[r2SCAN] PdAg4Au4 (I4/mmm): V/N = 17.1 Å3/atom
[r2SCAN] Co2ZnGa (P4/mmm): V/N = 11.8 Å3/atom
[r2SCAN] Ca2Au4Al5 (Fmmm): EFG tensor eigenvalue V_zz for Ca = 2.82 ×10²¹ V/m², quadrupole asymmetry parameter for calcium = 0.38, Ca quadrupolar coupling constant C_Q (absolute value) = 2.78 MHz, Ca NQR frequency ν_NQR (highest line) = 0.587 MHz
[r²SCAN+rVV10] PbTcO₄Cl (C2/m): V/N = 20.2 Å3/atom
[r2SCAN] Co₄ZnGa₁₁ (P2/m): unscreened plasma frequency = 2.18 eV, v_F,rms = 2.78 ×10⁵ m/s, product of resistivity and mean free path = 31.6 ×10⁻¹⁶ Ω m², minimum plasma energy ħω_p = 1.66 eV, highest plasma frequency ω_p in any direction = 2.85 eV, ρ_0λ along the best axis = 19.3 ×10⁻¹⁶ Ω m²
[r2SCAN] Y₅Pt (C2/m): ΔE_f = -0.41 eV per atom
[HSE06] Ba₃CrN₃ (Cmcm): theoretical min. direct gap = 0.21 eV
[r²SCAN+U] Na₂NiO₃ (Fddd): theoretical band gap = 1.50 eV
[r2SCAN] Th(BH₄)₃ (Fm3̄c): CIELAB lightness L* = 20, redness (a*) = 55, b* = 0.00, chroma in the CIE L*a*b* colour space = 55
[r2SCAN] Y₃Ir₂PdIn₃ (P6̄2m): number of 5s electrons per indium atom in filled states = 1.1, E_F-referenced center of mass of the occupied In 5s partial DOS = -6.05 eV, number of 5p electrons per indium atom in filled states = 2.2, E_F-referenced center of mass of the occupied In 5p partial DOS = -2.75 eV
[r2SCAN] Mg2Pd9Sn (P4/mmm): N(E_F) with SOC = 0.87 per eV per atom
[r²SCAN+U] Mn(HF₂)₂ (Fddd): mean Mn Bader volume = 9.6 Å^3, mean H Bader volume = 0.8 Å^3, mean F Bader volume = 13.4 Å^3
[r2SCAN] Y₃Ag₃Al₈ (Immm): elastic constant C44 = 71.2 GPa, elastic constant C55 = 58.8 GPa, elastic constant C66 = 69.4 GPa
[r2SCAN] RbCrP₂O₅S₂ (C2): effective mass of electrons at an angle of 8° to the crystallographic c axis = 4.2 m_e, conduction-band effective mass along b = 13 m_e, electron mass in a direction 8° away from the perpendicular to the b–c plane = 37 m_e
[r2SCAN] Ca₂HfRh₅Si₂ (P4/mbm): ε_2^inter(3 eV) = 9.7, ε_2^inter(5 eV) = 10
[r²SCAN+rVV10] C₁₀H₉NO₄ (P1̄): avg. Bader charge (C) = 0.18 e, avg. Bader charge (H) = 0.15 e, avg. Bader charge (O) = -0.87 e, avg. Bader charge (N) = 0.35 e